DFT results

[DFT-r2SCAN] ScMgRu (Cmcm): g(EF) = 0.45 per eV per atom
[r2SCAN+rVV10] rhombohedral Ba6P3N (R-3): bulk elastic modulus = 28 GPa
[DFT-r2SCAN] hexagonal Zr3AuAl3Ge2 (P-62m): ΔEf = -0.63 eV/atom
[DFT-r2SCAN] tetragonal IrAuZn2 (P4/mmm): mean atomic volume = 14.5 Å³/atom
[r2SCAN+rVV10] Ba2HoInSe5 (Cmc21): number of electrons in occupied 5p states per Ba atom = 6.0, barium 5p band centre (filled states only, valence band top at zero) = -12.17 eV, number of electrons in occupied 5d states per Ho atom = 1.8, number of electrons in occupied 5s states per In atom = 1.0, indium 5s band centre (filled states only, valence band top at zero) = -5.94 eV, number of electrons in occupied 5p states per In atom = 1.6
[DFT-r2SCAN] Ca2RhSnGe (C2/m): imaginary part of the interband dielectric function at 3 eV = 8.5, imaginary part of the interband dielectric function at 5 eV = 5.7
[DFT-r2SCAN] Co2NiPt3 (Cmmm) (remark: metallic, and in good metals electrons carry most of the heat): Pugh's ductility index (B/G) = 2.18, longitudinal sound velocity = 4.81 km/s, speed of sound (transverse waves) = 2.56 km/s, Debye velocity = 2.87 km/s, ΘD = 360 K, glass limit of κ_lat = 0.99 W/mK
[r2SCAN+U+rVV10] CsTlMnBr4 (P21/m): distance to the convex hull = 45 meV per atom, density ρ = 4.85 g cm⁻³, formation energy per atom including spin-orbit coupling = -1.373 eV/atom
[DFT-r2SCAN] La2PdZn2 (C2/m): CIELAB lightness = 82, CIE a* = -1, color parameter b* = 8, chroma in the CIE L*a*b* colour space = 8
[r2SCAN+rVV10] triclinic C12H10BrNO (P-1): mh at 8° to [001] = 13 m_0, hole effective mass at 14° from the b axis = 34 m_0
[DFT-r2SCAN] tetragonal AgAuTe2 (P4/mmm): shortest Ag–Te distance = 2.90 angstrom, shortest Au–Te distance = 2.90 angstrom
[r2SCAN shifted to the HSE06 gap + SOC] tetragonal Na2Mg2BiP (P4mm): real part of the refractive index at 589 nm with the electric field perpendicular to c = 3.51, refractive index nc at 589 nm = 3.31
[DFT-r2SCAN] hexagonal Mg3Ir (P6_3cm) (remark: metallic, and in good metals electrons carry most of the heat): electronic thermal conductivity LσT at 300 K (Wiedemann–Franz) = 58 W/mK, Pugh's ductility index (B/G) = 2.33, longitudinal sound velocity = 4.61 km/s, speed of sound (transverse waves) = 2.41 km/s, Debye velocity = 2.69 km/s, ΘD = 304 K, glass limit of κ_lat = 0.76 W/mK
[DFT-r2SCAN] hexagonal Ca3AgAu2In3 (P-62m): ΔEf = -0.66 eV/atom
[DFT-r2SCAN] SrAs2P (C2/m): mean atomic volume = 24.5 Å³/atom
[DFT-HSE06] KSr2Ta3O10 (P4/mmm): calculated band gap Eg = 3.56 eV